1. NaLiSb2F12 in R-3m, +1.6% biaxial strain in the (10-10) plane, other dimensions held: RPBE energy relative to the unstrained cell 1.510 meV/atom, mean in-plane stress, positive in tension 0.754 GPa
2. thorianite (thoria), (001) in-plane biaxial strain of -2%: r2SCAN energy relative to the unstrained cell 15.55 meV/atom, mean in-plane stress, positive in tension -8.675 GPa
3. wurtzite gallium(III) phosphide in P63mc, shear strain of +3.6% between the [11-20] and [0001] directions: PBE energy relative to the unstrained cell 3.508 meV/atom, shear stress 1.498 GPa
4. Co7 Fe1 in Cmm2, -1% [010] uniaxial strain: MACE-MPA-0 (machine-learned potential) energy relative to the unstrained cell 1.075 meV/atom, uniaxial stress, positive in tension -3.148 GPa
5. GaAlN2 in P3m1, -1% biaxial strain in the (0001) plane: PBEsol energy relative to the unstrained cell 3.226 meV/atom, mean in-plane stress, positive in tension -4.632 GPa
6. Ge2 O8 Si1 Sn1 in P1, -2.25% equibiaxial strain in (001), other strain components zero: PBEsol energy relative to the unstrained cell 3.101 meV/atom, mean in-plane stress, positive in tension -1.331 GPa
7. wurtzite zinc sulphide, (0001) in-plane biaxial strain of -2.4%: PBE energy relative to the unstrained cell 11.30 meV/atom, mean in-plane stress, positive in tension -3.714 GPa
8. Al3 As1 P2 in P3m1, (10-10) in-plane biaxial strain of +1.5%: PET-MAD-S 1.6 (machine-learned potential) energy relative to the unstrained cell 4.778 meV/atom, mean in-plane stress, positive in tension 2.301 GPa
9. As1 In2 P1 in R3m, (11-20) in-plane biaxial strain of -1.2%: GFN1-xTB (tight binding) energy relative to the unstrained cell 2.212 meV/atom, mean in-plane stress, positive in tension -1.069 GPa
10. CoCrO4 in Cmcm, +0.8% biaxial strain in the (010) plane: MACE-MPA-0 (machine-learned potential) energy relative to the unstrained cell 0.712 meV/atom, mean in-plane stress, positive in tension 1.099 GPa
11. O8 P4 Zr7 in P-1, +1% [010] uniaxial strain: SevenNet-0 (machine-learned potential) energy relative to the unstrained cell 0.271 meV/atom, uniaxial stress, positive in tension 0.518 GPa
12. Cd1 Ge2 O7 Sn1 in C2, -2.4% equibiaxial strain in (001), other strain components zero: r2SCAN (remark: doubtful) energy relative to the unstrained cell 15.44 meV/atom
13. Cd1 Se1 Te1 Zn1 in Pmm2, (001) in-plane biaxial strain of +2%: Stillinger-Weber (force field) energy relative to the unstrained cell 5.082 meV/atom, mean in-plane stress, positive in tension 1.428 GPa
14. Al7 As8 Ga1 in C2/m, -2.25% [100] uniaxial strain, lateral dimensions fixed: GFN1-xTB (tight binding) (remark: doubtful: it relaxed to a cell whose proportions differ from the given one's by over 8%) energy relative to the unstrained cell 3.860 meV/atom, uniaxial stress, positive in tension -3.985 GPa
15. MnTe (manganese(II) telluride) in P63/mmc, shear strain of +2.25% between the [0001] and [11-20] directions: MACE-MPA-0 (machine-learned potential) energy relative to the unstrained cell 0.948 meV/atom, shear stress 0.565 GPa
16. Li2TaNbO6 in R-3, -1% uniaxial strain along [1-100]: PW91 energy relative to the unstrained cell 0.757 meV/atom, uniaxial stress, positive in tension -2.217 GPa
17. Co5 Pd1 in P-3m1, -2.4% [1-100] uniaxial strain: EAM (force field) energy relative to the unstrained cell 3.145 meV/atom, uniaxial stress, positive in tension -3.468 GPa
18. LiNbO3 (LN) in C2/m, -1.6% [010] uniaxial strain: PBEsol energy relative to the unstrained cell 1.551 meV/atom, uniaxial stress, positive in tension -2.414 GPa
19. Ge1 Sc2 Se2 Te2 in I-4m2, +3% [100] uniaxial strain: PBEsol energy relative to the unstrained cell 8.791 meV/atom, uniaxial stress, positive in tension 3.538 GPa
20. HfZrO4 (HZO) in I41/a, -0.8% [001] uniaxial strain: PBE energy relative to the unstrained cell 0.685 meV/atom, uniaxial stress, positive in tension -2.146 GPa
21. L10 TiGa, +2.4% equibiaxial strain in (001), other strain components zero: PET-MAD-S 1.6 (machine-learned potential) energy relative to the unstrained cell 13.25 meV/atom, mean in-plane stress, positive in tension 5.431 GPa
22. Ga2 K1 Na1 Te4 in I422, +2% [110] uniaxial strain: PBEsol energy relative to the unstrained cell 1.237 meV/atom, uniaxial stress, positive in tension 0.662 GPa
23. Ga1 O3 Sc1 in Cm, shear strain of +5.4% between the [001] and [010] directions: PBEsol energy relative to the unstrained cell 6.012 meV/atom, shear stress 3.127 GPa
24. Au1 Cu1 Sn2 in Imm2, (100) in-plane biaxial strain of -3%: PET-MAD-S 1.6 (machine-learned potential) energy relative to the unstrained cell 15.30 meV/atom, mean in-plane stress, positive in tension -4.084 GPa
25. Mo1 Te4 W1, 2D sheet, uniaxial strain of +6% parallel to the shortest primitive vector, no Poisson relaxation: PET-OMat-S (machine-learned potential) energy relative to the unstrained cell 29.71 meV/atom, uniaxial stress, positive in tension 4.050 N/m
26. RbO4Cl in F-43m, -1.2% biaxial strain in the (001) plane: PET-OMAD-S (machine-learned potential) energy relative to the unstrained cell 0.408 meV/atom, mean in-plane stress, positive in tension -0.292 GPa
27. Al1 Ga1 O3 in R32, (11-20) in-plane biaxial strain of -1.2%: MACE-MPA-0 (machine-learned potential) energy relative to the unstrained cell 3.487 meV/atom, mean in-plane stress, positive in tension -5.076 GPa
28. LuNi2B2C in I4/mmm, +3% biaxial strain in the (001) plane: CHGNet 0.3.0 (machine-learned potential) energy relative to the unstrained cell 9.904 meV/atom, mean in-plane stress, positive in tension 4.717 GPa
29. Si2 Sn1 in Imm2, shear strain of +1.12% between the [010] and [001] directions: MACE-MPA-0 (machine-learned potential) energy relative to the unstrained cell 0.378 meV/atom, shear stress 0.432 GPa
30. Mg1 O4 Si1 Zn1 in Imma, +2.4% [001] uniaxial strain: rigid-ion Morse (force field) energy relative to the unstrained cell 3.573 meV/atom, uniaxial stress, positive in tension 4.849 GPa
31. In1 N3 Sc2 in Immm, (001) in-plane biaxial strain of +1.2%: PET-OMAD-S (machine-learned potential) energy relative to the unstrained cell 4.224 meV/atom, mean in-plane stress, positive in tension 4.769 GPa
32. 2H-tungsten diselenide, (0001) in-plane biaxial strain of -1.5%: GFN1-xTB (tight binding) energy relative to the unstrained cell 5.504 meV/atom, mean in-plane stress, positive in tension -3.197 GPa